We ran PBEsol on the (110) FeNb2Pd surface (space group P4/mmm) (6.0 Å thick layer) and found that its density of states within about 0.2 eV of the Fermi level is 0.990 states/eV per atom. We ran r²SCAN on the (11-20) CoFe3Mn3 surface (space group R3m) (4.9 Å thick layer) (remark: not the ground state) and found that its density of states within about 0.2 eV of the Fermi level is 0.687 states/eV per atom, its spin polarisation near the Fermi level is -47.93 % and its largest spin moment on one atom is 4.199 μB. We ran r²SCAN on a thin film exposing the (11-20) face of Ge2Mg4PdPt (thickness ~9 Å, Cd replacing the outermost Mg atoms) and found that its density of states within about 0.2 eV of the Fermi level is 0.261 states/eV per atom. We ran HSEsol on the (11-20) surface of Nb2W3Mo4 (space group P-3m1) (4.5 Å film) and found that its density of states within about 0.2 eV of the Fermi level is 0.626 states/eV per atom. We ran r2SCAN+SOC on the (101) Cu4HfY surface (space group P4/mmm) (9.3 Å thick layer) and found that its density of states within about 0.2 eV of the Fermi level is 0.735 states/eV per atom. When AuMoV2 (space group P4/mmm) is calculated with r2SCAN+D3(BJ)+SOC, the density of states within about 0.2 eV of the Fermi level is 1.047 states/eV per atom and the mean Fermi velocity is 2.650 10⁵ m/s. We ran LDA on the (11-20) Al3Cu2 surface (space group P-3m1) (4.1 Å thick layer) and found that its density of states within about 0.2 eV of the Fermi level is 0.343 states/eV per atom. We ran SOGGA on the (110) Ag4Ca5Zn surface (space group P4/mmm) (10.3 Å thick layer) and found that its density of states within about 0.2 eV of the Fermi level is 0.790 states/eV per atom. When the (110) Ru2Ti3 surface (space group P4/mmm) (8.6 Å thick layer) is calculated with r2SCAN+D3(BJ)-ATM, the density of states within about 0.2 eV of the Fermi level is 0.689 states/eV per atom. When the (101) CaPt3Sc2 surface (space group P4/mmm) (12.4 Å thick layer) is calculated with MS-B86bl (remark: doubtful), the density of states within about 0.2 eV of the Fermi level is 0.601 states/eV per atom. We ran r²SCAN on the (110) MnP-type iridium monosilicide surface (7.0 Å thick layer) and found that its density of states within about 0.2 eV of the Fermi level is 0.438 states/eV per atom. When the (110) AlCa5Mg4 surface (space group P4/mmm) (8.2 Å thick layer) is calculated with LDA, the density of states within about 0.2 eV of the Fermi level is 0.872 states/eV per atom. When RuV8 (space group I4/mmm) is calculated with MS-PBEl, the density of states within about 0.2 eV of the Fermi level is 1.252 states/eV per atom. When the (001) C2HfN3Ti4 surface (space group C2/m) (4.8 Å thick layer) is calculated with r²SCAN, the density of states within about 0.2 eV of the Fermi level is 0.337 states/eV per atom. When the (010) Co6Ga5Ge surface (space group Cmmm) (6.0 Å thick layer) is calculated with HSE06, the density of states within about 0.2 eV of the Fermi level is 0.232 states/eV per atom, the spin polarisation near the Fermi level is -29.87 % and the largest spin moment on one atom is 1.761 μB. We ran r2SCAN+SOC on the (10-10) Al3AuGe2Y3 surface (space group P-62m) (12.1 Å thick layer) (remark: doubtful) and found that its density of states within about 0.2 eV of the Fermi level is 0.440 states/eV per atom. We ran PBEsol on the (0001) Mg4Zn3 surface (space group P63/m) (4.6 Å thick layer) (remark: doubtful: the k-mesh, or the interpolation on it, may be too coarse) and found that its density of states within about 0.2 eV of the Fermi level is 0.282 states/eV per atom. When the (001) surface of ScAu3 (space group Pmmn) (14.9 Å film) is calculated with LDA, the density of states within about 0.2 eV of the Fermi level is 0.474 states/eV per atom. When the (100) NbSnTa surface (space group I4mm) (12.3 Å thick layer) is calculated with r2SCAN+SOC, the density of states within about 0.2 eV of the Fermi level is 0.591 states/eV per atom. When BaIn2Pt (space group Cmcm) is calculated with HSE06, the density of states within about 0.2 eV of the Fermi level is 0.353 states/eV per atom. When a sheet of VNi2Te3 (space group P21/m) (1 layer) is calculated with SOGGA, the density of states within about 0.2 eV of the Fermi level is 0.640 states/eV per atom. When a thin film exposing the (110) face of AlAu2 (thickness ~8 Å, Ga replacing the outermost Al atoms) is calculated with LDA (remark: doubtful), the density of states within about 0.2 eV of the Fermi level is 0.325 states/eV per atom. When Ta5WRu4 (space group P4/mmm) is calculated with r2SCAN+D3(BJ), the density of states within about 0.2 eV of the Fermi level is 0.944 states/eV per atom. When the (10-10) Ga3Rh2Ru surface (space group P-3m1) (11.0 Å thick layer) is calculated with r²SCAN, the density of states within about 0.2 eV of the Fermi level is 0.431 states/eV per atom. We ran r²SCAN on Ag2Cu3In (space group Cm) (remark: doubtful: it relaxed to a cell whose proportions differ from the given one's by over 8%) and found that its density of states within about 0.2 eV of the Fermi level is 0.285 states/eV per atom. When the (110) Co2MgNb surface (space group Fm-3m) (4.2 Å thick layer) is calculated with rVV10+SOC, the density of states within about 0.2 eV of the Fermi level is 0.998 states/eV per atom and the largest spin moment on one atom is 0.000 μB. We ran r2SCAN+SOC on the (010) surface of Ti3MoSi4 (space group Cmc21) (9.9 Å film) and found that its density of states within about 0.2 eV of the Fermi level is 0.677 states/eV per atom. We ran LDA on AlCu4Sc5 (space group P4/mmm) and found that its density of states within about 0.2 eV of the Fermi level is 0.714 states/eV per atom. When the (100) surface of SrPdZnSn2 (space group P4/nmm) (9.1 Å film) is calculated with r2SCAN+D3(BJ) (remark: doubtful), the density of states within about 0.2 eV of the Fermi level is 0.518 states/eV per atom. When a thin film exposing the (11-20) face of AuBaGe (approximately 9 Å thick, indexed in the ordered unit cell, with La on the outermost Ba sites) is calculated with HSE06, the density of states within about 0.2 eV of the Fermi level is 0.498 states/eV per atom. We ran optB86b-vdW on As4MoV (space group Cm) and found that its density of states within about 0.2 eV of the Fermi level is 0.541 states/eV per atom. We ran r²SCAN on the (001) surface of Pt2Ni5 (space group C2/m) (5.7 Å film) and found that its density of states within about 0.2 eV of the Fermi level is 0.959 states/eV per atom, its spin polarisation near the Fermi level is -67.69 % and its largest spin moment on one atom is 1.109 μB.